First-principles data

In2O3 (amorphous), In atom (bonded to 4 O; to 5 O without the defect; 2.72 Å from the defect) at interstitial H (charge -1; as H on metal; nearest metals In at 1.9 Å, In at 1.9 Å, In at 2.7 Å, In at 2.7 Å and In at 3.4 Å); HSE06 on r2SCAN geometries (remark: such values missed their lab check, which had only other elements; a learned potential made the glass; usually not the lowest form at this charge; includes a lasting rearrangement of the glass; the sign means little, as η is near 1); nuclear quadrupole interaction constant C_Q(¹¹⁵In) 291 MHz
indium gallium zinc oxide (space group P2/m, no. 10), point defect O(i), ordered Ga/Zn rows, net charge +1, S = 1/2 spin state, roughly Cs-symmetric; HSE06 (remark: the state is in doubt); total spin population on the Ga atoms 0.00 electrons; total spin population on the In atoms 0.01 electrons; total spin population on the O atoms 0.99 electrons; total spin population on the Zn atoms 0.00 electrons
clean Si(001)-2×1, reaction PH3(g) → PH2* + H* (dissociative adsorption; PH2 goes to the Si atom and H to the P atom) at the two atoms of one dimer (bare Si and bare P), 2.36 nm² cell; transition-state theory on rev-vdW-DF2//r2SCAN+rVV10 (remark: r2SCAN+rVV10 missed its lab check on barriers; a lower path may exist); log10(rate/s⁻¹) per free site from the gas at 1 Torr, 400 °C 2.8; log10(rate/s⁻¹) per free site from the gas at 1 Torr, 600 °C 2.7; log10(rate/s⁻¹) per free site from the gas at 1 Torr, 800 °C 2.8; log10(rate/s⁻¹) per free site from the gas at 1 Torr, 1000 °C 2.8
beta-trisilicon tetranitride (space group P63/m, no. 176), V(N)–Ge(Si) complex, nitrogen site having 3 silicon neighbours, mean distance 1.73 Å, excess of spin-up over spin-down worth 0 μB at charge +3 and 1 μB at charge +2; HSE06 (remark: one charge is never the lowest (negative U); one vibration describes it poorly; such barriers missed their lab check, and real ones can be far lower); Eb (Marcus), electron capture, q = +3 1.36 eV; classical hole capture barrier at charge +2 from the configuration coordinate diagram 0.24 eV; nonradiative hole capture barrier in the Marcus approximation, charge state +2 before capture 0.24 eV